Calculations on K2Li3FeO4 [No. 14] (T/K = 300) with r²SCAN+U yield a frequency below which heat is carried (50%) of 57 cm-1 and a frequency below which heat is carried (90%) of 137 cm-1.